{"formula": "α-aluminum oxide", "sg": "R3̄c, rhombohedral", "case": "Rh-for-Al substitution, charge -2, spin 1, about C3 symmetry, nucleus: O with 3 Al at 1.78 to 1.91 Å and 1 Rh at 2.27 Å, 2.27 Å from the atom with the most spin, mean of 3 alike", "xc": "r²SCAN on HSE06 geometries", "remark": "in a test radical the isotropic part was over 25% off the all-electron value", "isotropic hyperfine parameter a for ¹⁷O [MHz]": -33.7, "¹⁷O dipolar hyperfine coupling T (A∥ = a_iso + 2T) [MHz]": -5.77}